DFT results

At the DFT (r2SCAN) level, a (11-20)-oriented rhombohedral InGaTe2 surface (R-3m, no. 166) (4.3 Å thin film) shows an ionization potential of 5.5 eV.